DFT results

(0001) Cl3 Nb2 Se4 Sn2 surface [R3]; r2SCAN+rVV10; work function Φ 5.6 eV
ZnAu2O4 [Fddd], (113) surface; r2SCAN; surface energy γ 0.8 J m⁻²